First-principles data

Calculations on a Hf atom (bonded to 4 Cl, and to 2 O of the surface) of intact adsorbed HfCl4 on hydroxylated monoclinic HfO2(-111), with 2.3 terminal OH, 2.3 bridging OH and 2.3 H2O per nm² (coverage 0.76 per nm²) with HSE06 ΔSCF on r²SCAN+rVV10 geometries (remark: its lab check passed, but had no case like this; its calibration, in a metal, may not carry over; a bond of the surface opens; less sure for a transition metal in a compound) yield an EB(Hf 4f7/2) (adsorbate-free surface E_vac = 0, calibrated to one experimental line) of 21.98 eV.